First-principles data

DFT (r2SCAN) gives a vanadium substitutional on Ti in ZrTi4N5 in I4/m (sublattice concentration 1/16) (remark: doubtful: it includes the strain energy of another functional's geometry) a substitutional energy of 1.63 eV. DFT (PBE) gives a (010)-oriented GaAl2PAs2 surface in Imm2 (12.0-Å-thick slab) an EA of 4.12 eV. DFT (PBE) gives a (110) film of GaAlN2 (about 10 Å thick ({100} on the underlying cubic axes)) an IP of 4.37 eV. DFT (PBEsol) predicts that a neutral missing Ge atom (V_Ge) (site 2 of 2) in SiGe2N4 in P2_1/m (simulation box of 28 atoms) has an average outward breathing displacement of the defect's nearest neighbours of 0.050 angstrom and a maximum host-atom displacement of 0.182 angstrom. DFT (PBE) predicts that a neutral As-on-In antisite (next to 1 As and 3 Sb) in CuPt-ordered In2AsSb in R3m (28-atom cell) (remark: doubtful) has a total spin moment per cell of 0.385 μB and a largest single-site spin moment (m_max) of 0.076 μB. DFT (PBE) predicts that a neutral Se vacancy in TaWS3Se in P3m1 (24-atom cell, from the pure elements) (remark: doubtful: it includes the strain energy of another functional's geometry) has a ΔEf of 2.74 eV. DFT (PBE) gives the (110) surface of W6Mo in C2/m (13.0 Å film) a D(E) averaged from about 0.2 eV below to about 0.2 eV above EF of 0.667 states/eV per atom. PW91 predicts that a (11-20)-oriented MgZnNF surface in P-6m2 (3.5-Å-thick slab) (remark: doubtful: it includes the strain energy of another functional's geometry) has a surface energy per unit area of 0.52 J/m^2. DFT (r2SCAN) predicts that P substituting for Si in Ge4Si in I-4m2 (1 in 6) has a unit-cell edge length a of 3.985 angstrom, a unit cell dimension c of 28.02 angstrom, a ⟨dNN⟩ (dopant site, 4-fold coordination) of 2.428 angstrom and a relative change in volume per atom of 0.204 %. DFT (PBE) gives a neutral missing N atom (V_N) (site 6 of 8) in In3Al5N8 in Pm (simulation box of 32 atoms) (remark: doubtful) a total spin moment per cell of 0.000 μB and a largest single-site spin moment (m_max) of 0.000 μB. PBE+D3(BJ) predicts that an atomically thin sheet of Bi4SSe3Te2 in C2/m (layer number N = 1) has a cleavage energy Ecl of 0.40 J/m^2. DFT (PBE) gives CdHgZnTe3 in Cm (remark: without LO-TO splitting) a maximum zone-center phonon frequency (no LO-TO splitting) of 162 cm^-1. DFT (PBEsol) predicts that Co3Ag3Sn2 in Pmm2 has a total magnetic moment per atom of 0.50 μB/atom. PBE0@PBE predicts that the (010) surface of In2AlP2As in Cm (4.1 Å film) has an EA of 3.01 eV. DFT (PBE) predicts that a (100)-oriented VWC surface in Pmn2_1 (4.4-Å-thick slab) has a D(E) averaged from about 0.2 eV below to about 0.2 eV above EF of 1.152 states/eV per atom. DFT (r2SCAN) gives a Ga substitutional on Sn (Ga_Sn) (site 3 of 4) in Au3Cu5Sn8 in P2/m (dopant: Ga, 12.5%) a ⟨dNN⟩ (dopant site, 6-fold coordination) of 2.695 angstrom and a relative change in volume per atom of -2.287 %. DFT (PBEsol) gives a neutral missing Rb atom (V_Rb) (12-fold site) in Rb3Cr2Cl9 in P6_3/mmc (28-atom cell, chemical potentials of the pure elements) a ΔEf of 4.34 eV. Measurements on bulk PbCl2 (orthorhombic, Pnma) find a band gap of 4.86 eV (5 K, from n=1 and n=2 excitons, assumed hydrogenic, exciton series). HSE06@PBE predicts that a (100)-oriented orthorhombic PbCl2 surface (15.1-Å-thick slab) has a calculated minimum direct band gap of 3.926 eV. RPBE gives a C substitutional on N (C_N) (site 2 of 4) in Si2GeN4 in P2_1/m (sublattice concentration 1/16) a calculated largest gap near EF of 2.560 eV and a calculated occupied-unoccupied gap of 0.671 eV. PET-MAD-S 1.6 (machine-learned potential) gives a neutral Te-on-S antisite defect (Te_S) in HfSTe in P3m1 (27-atom cell, chemical potentials of the pure elements) (remark: doubtful: it includes the strain energy of another functional's geometry) a ΔEf of 1.62 eV. DFT-LDA gives IrCu2Al3 in C2/m a D(E) averaged from about 0.4 eV below to about 0.4 eV above EF of 0.249 states/eV per atom. optB88-vdW gives an atomically thin sheet of GeSb2Te4 in R3m (layer number N = 1) (remark: doubtful) an IP of 4.78 eV. DFT (r2SCAN) gives Ti5NbN6 in C2/m a D(E) averaged from about 0.4 eV below to about 0.4 eV above EF of 0.414 states/eV per atom. r²SCAN+D3(BJ)-ATM predicts that a (100)-oriented tetragonal HfO2 surface (3.6-Å-thick slab) has a surface energy per unit area of 1.23 J/m^2.